formula; symmetry; system; method; result
tetragonal silver thiogallate(110) surface; -; slab thickness = 8.2 Å; DFT-LDA; VBM depth below vacuum 6.19 eV
orthorhombic intermetallic Ni₃Sn₂; #62; -; r2SCAN meta-GGA; near-Fermi-level density of states (DOS, window half-width ≈ 0.4 eV) 0.527 states/eV per atom